r²SCAN+rVV10//rev-vdW-DF2 predicts that the elementary step CH<sub>3</sub>CH<sub>2</sub>CH<sub>2</sub>* + * → CH<sub>3</sub>CH<sub>2</sub>CH* + H* on Ru(0001) (remark: not checked against measurements) has a reaction energy at infinite separation of the adsorbed species of -0.50 eV.